Simulation summary

Calculations on orthorhombic CuHgSCl in Pmc21 with r²SCAN+D4 yield a DOS effective mass of electrons mde of 0.35 m_e, a minimum energy separation to the next conduction band for states near the CBM of 0.69 eV, a lightest principal electron mass of 0.28 m_e, a m*e along the heaviest axis of 0.56 m_e, an interband spacing to the next-higher band at the electron band edge of 0.79 eV and a m*_DOS,h of 4.08 m_e.
With r²SCAN+D4, we obtain for monoclinic YTeBr in P21/m a DOS effective mass of electrons mde of 1.29 m_e, a minimum energy separation to the next conduction band for states near the CBM of 0.00 eV, a lightest principal electron mass of 0.39 m_e, a m*e along the heaviest axis of 1.56 m_e, an interband spacing to the next-higher band at the electron band edge of 0.03 eV and a m*_DOS,h of 1.55 m_e.
Calculations on triclinic PtRhSBr5 in P-1 with r²SCAN+rVV10 yield a DOS effective mass of electrons mde of 3.91 m_e, a lightest principal electron mass of 0.69 m_e, a m*e along the heaviest axis of 25.2 m_e, an interband spacing to the next-higher band at the electron band edge of 0.34 eV, a m*_DOS,h of 3.16 m_e and an effective hole mass mh* along the direction of smallest mass of 1.77 m_e.
Calculations on orthorhombic Cs3AuSn4 in Pmmn with r²SCAN+rVV10 yield a DOS effective mass of electrons mde of 1.07 m_e, a lightest principal electron mass of 0.39 m_e, a m*e along the heaviest axis of 1.11 m_e, an interband spacing to the next-higher band at the electron band edge of 0.00 eV, a m*_DOS,h of 2.32 m_e and an effective hole mass mh* along the direction of smallest mass of 0.18 m_e.
With r²SCAN+rVV10, we obtain for trigonal Mn2TiS6 in P-3m1 a DOS effective mass of electrons mde of 2.76 m_e, a lightest principal electron mass of 0.51 m_e, a m*e along the heaviest axis of 47.43 m_e, an interband spacing to the next-higher band at the electron band edge of 0.35 eV, a m*_DOS,h of 2.10 m_e and an effective hole mass mh* along the direction of smallest mass of 0.43 m_e.
Calculations on GaHfS4Cl in Pmmn with r²SCAN+rVV10 yield a DOS effective mass of electrons mde of 1.14 m_e, a lightest principal electron mass of 0.22 m_e, an interband spacing to the next-higher band at the electron band edge of 0.22 eV, a m*_DOS,h of 2.12 m_e, an effective hole mass mh* along the direction of smallest mass of 0.30 m_e and a VB1–VB2 splitting at the VBM of 0.27 eV.
With r²SCAN, we obtain for BeAlWN3 in P3m1 a DOS effective mass of electrons mde of 2.38 m_e, a lightest principal electron mass of 0.35 m_e, an interband spacing to the next-higher band at the electron band edge of 2.99 eV, a m*_DOS,h of 0.57 m_e, an effective hole mass mh* along the direction of smallest mass of 0.50 m_e and a mh* along the heaviest direction of 0.78 m_e.
With r²SCAN+rVV10, we obtain for hexagonal YAl3C3 in P63/mmc a DOS effective mass of electrons mde of 0.85 m_e, a lightest principal electron mass of 0.26 m_e, a m*e along the heaviest axis of 0.60 m_e, an interband spacing to the next-higher band at the electron band edge of 0.36 eV, a m*_DOS,h of 0.53 m_e and an effective hole mass mh* along the direction of smallest mass of 0.16 m_e.
Calculations on ZnGeSbP in Cc with r²SCAN+rVV10 yield a DOS effective mass of electrons mde of 0.51 m_e, a lightest principal electron mass of 0.16 m_e, a m*e along the heaviest axis of 0.28 m_e, an interband spacing to the next-higher band at the electron band edge of 0.05 eV, a m*_DOS,h of 0.32 m_e and an effective hole mass mh* along the direction of smallest mass of 0.18 m_e.
With r²SCAN+rVV10, we obtain for rhombohedral SrPtBr6 in R-3m a DOS effective mass of electrons mde of 1.91 m_e, a lightest principal electron mass of 0.28 m_e, a m*e along the heaviest axis of 0.33 m_e, an interband spacing to the next-higher band at the electron band edge of 0.00 eV, a m*_DOS,h of 1.88 m_e and an effective hole mass mh* along the direction of smallest mass of 1.72 m_e.
Calculations on Li4LaAsI4 in I4/mmm with r²SCAN+rVV10 yield a DOS effective mass of electrons mde of 0.54 m_e, a lightest principal electron mass of 0.16 m_e, an interband spacing to the next-higher band at the electron band edge of 0.29 eV, a m*_DOS,h of 0.98 m_e, an effective hole mass mh* along the direction of smallest mass of 0.19 m_e and a VB1–VB2 splitting at the VBM of 0.00 eV.
Calculations on orthorhombic KCaICl2 in Cmcm with r²SCAN+rVV10 yield a DOS effective mass of electrons mde of 1.24 m_e, a lightest principal electron mass of 0.53 m_e, a m*e along the heaviest axis of 2.65 m_e, an interband spacing to the next-higher band at the electron band edge of 0.20 eV, a m*_DOS,h of 3.33 m_e and an effective hole mass mh* along the direction of smallest mass of 0.37 m_e.
Calculations on rhombohedral SrCdGe2O6 in R3 with r²SCAN yield a DOS effective mass of electrons mde of 0.28 m_e, a lightest principal electron mass of 0.28 m_e, a m*e along the heaviest axis of 0.29 m_e, an interband spacing to the next-higher band at the electron band edge of 4.04 eV, a m*_DOS,h of 10.32 m_e and an effective hole mass mh* along the direction of smallest mass of 1.73 m_e.
Calculations on tetragonal BaPb2S3 in I4/mmm with r²SCAN+rVV10 yield a DOS effective mass of electrons mde of 1.01 m_e, a lightest principal electron mass of 0.19 m_e, a m*e along the heaviest axis of 2.31 m_e, an interband spacing to the next-higher band at the electron band edge of 0.44 eV, a m*_DOS,h of 0.72 m_e and an effective hole mass mh* along the direction of smallest mass of 0.23 m_e.
With r²SCAN+D4, we obtain for hexagonal ordered WSe1.5S0.5 in P-6m2 a DOS effective mass of electrons mde of 2.49 m_e, a minimum energy separation to the next conduction band for states near the CBM of 0.00 eV, a lightest principal electron mass of 0.56 m_e, a m*e along the heaviest axis of 4.89 m_e, an interband spacing to the next-higher band at the electron band edge of 0.40 eV and a m*_DOS,h of 1.18 m_e.
Calculations on rhombohedral Ag3TeSe3Cl in R3m with r²SCAN+rVV10 yield a DOS effective mass of electrons mde of 0.85 m_e, a lightest principal electron mass of 0.39 m_e, a m*e along the heaviest axis of 1.05 m_e, an interband spacing to the next-higher band at the electron band edge of 0.75 eV, a m*_DOS,h of 0.72 m_e and an effective hole mass mh* along the direction of smallest mass of 0.77 m_e.
With r²SCAN+rVV10, we obtain for monoclinic TlFeSe2 in C2/m a DOS effective mass of electrons mde of 4.11 m_e, a lightest principal electron mass of 1.99 m_e, a m*e along the heaviest axis of 5.57 m_e, an interband spacing to the next-higher band at the electron band edge of 0.09 eV, a m*_DOS,h of 2.18 m_e and an effective hole mass mh* along the direction of smallest mass of 0.86 m_e.
Calculations on cubic Ca3PCl3 in Pm-3m with r²SCAN+rVV10 yield a DOS effective mass of electrons mde of 1.31 m_e, a lightest principal electron mass of 0.54 m_e, a m*e along the heaviest axis of 0.54 m_e, an interband spacing to the next-higher band at the electron band edge of 0.00 eV, a m*_DOS,h of 1.23 m_e and an effective hole mass mh* along the direction of smallest mass of 0.61 m_e.
With r²SCAN+D4, we obtain for monoclinic WMo2S6 in Cm a DOS effective mass of electrons mde of 2.02 m_e, a minimum energy separation to the next conduction band for states near the CBM of 0.25 eV, a lightest principal electron mass of 0.43 m_e, a m*e along the heaviest axis of 31.88 m_e, an interband spacing to the next-higher band at the electron band edge of 0.29 eV and a m*_DOS,h of 0.81 m_e.
Calculations on alpha-LiGaO2 with r²SCAN yield a DOS effective mass of electrons mde of 0.43 m_e, a lightest principal electron mass of 0.38 m_e, a m*e along the heaviest axis of 0.58 m_e, an interband spacing to the next-higher band at the electron band edge of 3.00 eV, a m*_DOS,h of 10.68 m_e and an effective hole mass mh* along the direction of smallest mass of 1.33 m_e.
Calculations on orthorhombic GaSnO(BO3) in Pnma with r²SCAN yield a DOS effective mass of electrons mde of 5.60 m_e, a lightest principal electron mass of 0.47 m_e, a m*e along the heaviest axis of 3.43 m_e, an interband spacing to the next-higher band at the electron band edge of 0.58 eV, a m*_DOS,h of 2.09 m_e and an effective hole mass mh* along the direction of smallest mass of 1.03 m_e.
Calculations on orthorhombic Mg2SnO4 in Cmmm with r²SCAN yield a DOS effective mass of electrons mde of 0.36 m_e, a lightest principal electron mass of 0.32 m_e, a m*e along the heaviest axis of 0.40 m_e, an interband spacing to the next-higher band at the electron band edge of 3.57 eV, a m*_DOS,h of 6.23 m_e and an effective hole mass mh* along the direction of smallest mass of 1.07 m_e.
With r²SCAN, we obtain for ScOCl in R-3m a DOS effective mass of electrons mde of 4.75 m_e, a lightest principal electron mass of 1.10 m_e, an interband spacing to the next-higher band at the electron band edge of 0.84 eV, a m*_DOS,h of 4.42 m_e, an effective hole mass mh* along the direction of smallest mass of 1.76 m_e and a mh* along the heaviest direction of 2.73 m_e.
With r²SCAN, we obtain for trigonal SrGeTeO6 in P312 a DOS effective mass of electrons mde of 0.488 m_e, a lightest principal electron mass of 0.438 m_e, a m*e along the heaviest axis of 0.658 m_e, an interband spacing to the next-higher band at the electron band edge of 2.92 eV, a m*_DOS,h of 21.782 m_e and an effective hole mass mh* along the direction of smallest mass of 6.41 m_e.